Calculated properties

nickel molybdenum boride NiMoB (space group #125); PET-OMat-S (machine-learned potential); elastic stiffness coefficient c44 106.0 GPa; largest normal-mode wavenumber at the simulation cell's Brillouin-zone center 659.1 1/cm; ν_H 0.321; longitudinal acoustic velocity (polycrystalline average) 6.742 km/s; transverse acoustic velocity v_T in polycrystalline form 3.461 km/s; Debye temperature from elastic wave velocities 525.8 K